compound & space group & system & theory & result \\
\hline
ordered Hf0.5Zr0.5S1.5Se0.5 & Pm & -2% uniaxial strain along [001] & rVV10 & elastic strain energy 3.572 meV per atom; tension-positive uniaxial stress -2.416 GPa \\
Y2ScNiCu2Al3 & Amm2 & - & PBEsol & calculated band gap Eg 0.0 eV \\
Ca2PdNiZn & Imm2 & +3% biaxial strain in the (001) plane & HSE12s & DOS within ~0.2 eV of EF 0.363 states/eV per atom; elastic strain energy 10.14 meV per atom; mean in-plane stress σ∥ (positive = tensile) 2.581 GPa \\
ordered Zn0.2Cd0.8S0.4Se0.6 & R3m & -1% biaxial strain in the (0001) plane & r2SCAN & wavenumber of the lowest-lying optical phonon at the Brillouin zone centre (negative if imaginary) 24.48 1/cm \\
KSe & P-6m2 & - & PBEsol+D3(BJ) & atomic volume 31 Å^3/atom \\
YRh2PtB & P4/mmm & on the lattice of LaRh2PtB & SCAN & DOS within ~0.2 eV of EF 0.064 states/eV per atom \\
Fr2LuInI6 & Fm-3m & - & r2SCAN & calculated band gap Eg 2.8 eV \\
Ag6P2O6SeS & R3 & - & PBEsol & wavenumber of the lowest-lying optical phonon at the Brillouin zone centre (negative if imaginary) 35.78 1/cm \\
MnCoSi4 & P4/mmm & - & TASK & DOS within ~0.2 eV of EF 0.510 states/eV per atom; spin polarisation in the vicinity of the Fermi level -68.81 %; largest on-site spin moment 0.636 Bohr magnetons \\
SrSi4O9 & C2 & - & DSH & calculated band gap Eg 8.7 eV \\
CaYCuAl & F-43m & on the lattice of CaYCuGa & HSEsol & wavenumber of the lowest-lying optical phonon at the Brillouin zone centre (negative if imaginary) 78.20 1/cm \\
Li4OBr2 & I4/mmm & +2.25% uniaxial strain along [110] & DD-RSH-CAM & calculated band gap Eg 7.7 eV \\